Simulation summary

With WC, we obtain for CaSnSe2 [R-3m] (remark: doubtful: it includes the strain energy of another functional's geometry) a formation energy of -1.20 eV/atom.
Calculations on orthorhombic TiCuGaAl [No. 47] (on the lattice of HfCuGaAl) with HSE12s yield a density of states within about 0.2 eV of the Fermi level of 0.343 states/eV per atom and a mean Fermi velocity of 5.895 10⁵ m/s.